Crystal  Symmetry  Case  Method  Remark  Static k value  experiment
cadmium titanium oxide (CdTiO3)  #36  constrained to the ZnTiO3 lattice  r2SCAN  doubtful: two programs disagree under PBEsol  63.7  unstrained CdTiO3 (orthorhombic distorted perovskite, Pnma): static permittivity 250 (298 K)
cubic double perovskite Sr2AlNbO6  -  -0.8% [110] uniaxial strain  r2SCAN+D3(BJ)-ATM  -  24.4  unstrained Sr2AlNbO6 (Fm-3m): static permittivity 25 (ceramic, microwave frequency)
scandium yttrium lutetium oxide (ScY2LuO6)  #156  -  PBEsol  -  21.5  -
KNaLiVSe4  #82  -  r2SCAN+D3(BJ)  doubtful  10.3  -
2H-YCuO2  P63/mmc  +1.6% uniaxial strain along [0001], other dimensions held  r2SCAN  -  10.6  -
Ga3AlP2As2  #160  -  r2SCAN  -  11.7  -
strontium zirconium titanium oxide (Sr2ZrTiO6)  #12  +0.8% (001) biaxial strain  r2SCAN  -  90.2  -
Sb2SO6  #15  -  r2SCAN  -  11.6  -
magnesium mercury zinc telluride (Mg2HgZnTe4)  #25  +1.6% (100) biaxial strain, out-of-plane dimension fixed  r2SCAN+D3(BJ)  -  11.2  -
barium hafnium nitride (BaHfN2)  #129  -  r2SCAN  -  27.7  -
magnesium zinc indium oxide (MgZn2In2O6)  #160  -2% (11-20) biaxial strain  r2SCAN  -  12.0  -
potassium yttrium sulfide (KYS2)  #160  -  PBEsol  -  12.0  -
La2NbAsO8  I-4m2  +2% biaxial strain in the (100) plane, other dimensions held  PBEsol  -  14.0  -
Ca3GeO5  P-43m  -  PBEsol  -  12.0  -
alpha-V2O5  -  [010]–[100] shear strain: +1.5%  r2SCAN+D3(BJ)-ATM  -  17.3  unstrained V2O5 (Pmmn): static permittivity 13.8
Ba2SrCl6  P-62m  -  r2SCAN+D3(BJ)  -  9.1  -
HfSi5C6  #146  -  PBEsol  -  14.3  -
indium gallium zinc oxide (InGaZnO4)  #160  -4.5% uniaxial deformation along [11-20], cell otherwise fixed  r2SCAN  -  9.8  -
sodium lithium strontium selenide (NaLi3Sr2Se4)  #8  -  PBEsol  -  9.9  -
potassium rubidium iodide (K3RbI4)  #65  -  r2SCAN  -  5.0  -
NaScGeBr3Cl3  #1  -  r2SCAN  -  14.5  -
Al3GaP2As2  #38  -  r2SCAN+D3(BJ)  -  10.4  -
cesium gold zinc selenide (CsAuZnSe2)  #67  -  r2SCAN  -  9.6  -
scandium aluminum oxide (ScAlO3)  #11  +1.5% (100) biaxial strain  PBEsol  -  10.7  -
Rb6Au2IBr3  C2  -  r2SCAN  -  5.3  -
ilmenite CdSnO3  -  +1.2% (10-10) biaxial strain  PBEsol  doubtful  13.3  -
lithium scandium gallium selenide (Li2ScGaSe4)  #82  -  r2SCAN  -  8.0  -
B1 ZnO  -  -  r2SCAN+D4  -  23.4  ZnO (wurtzite, P63mc): static permittivity 9
Ac2SeSBr2  #115  -  PBEsol  -  13.0  -
Ga2SeTe2  #9  -1% (010) biaxial strain  PBEsol  doubtful  13.8  -
KTlTeSe4  #8  +2.4% (001) biaxial strain, out-of-plane dimension fixed  PBEsol  doubtful  34.3  -
scandium sulfide (Sc2S3)  #148  -  r2SCAN+D3(BJ)  -  18.2  -